DFT results

compound, symmetry, case, functional, mean outward shift of the defect site's first shell of neighbours [Å], largest shift of a host atom [Å]
KNa4Cl5, Immm, "neutral Cl-site vacancy (site 3 of 3), 30-atom cell", PBEsol, -0.007, 0.194
LiGaSe2, R3m, "neutral Se-site vacancy (next to 1 Ga and 3 Li), 28-atom cell", PBE, -0.043, 0.542
beta-GaN, -, "neutral N-site vacancy, 32-atom cell", r2SCAN, -0.047, 0.047
Zr3MoC4, R-3m, "neutral Mo-on-Zr antisite (site 1 of 2), 32-atom cell", r2SCAN, -0.091, 0.247
Ag6ZnSn, Pmm2, "neutral Sn-on-Zn antisite defect, 32-atom cell", PBEsol, 0.059, 0.071
B2NAs, Pm, "neutral N-on-As antisite defect (site 1 of 3), 24-atom cell", PBEsol, -0.122, 0.365
HfTa2C3, P-3m1, "neutral Hf-site vacancy, 24-atom cell", r2SCAN, 0.066, 0.097
TaMo3S4Se4, P3m1, "neutral Mo-on-Se antisite defect (site 2 of 4), 36-atom cell", rev-vdW-DF2, -0.229, 0.244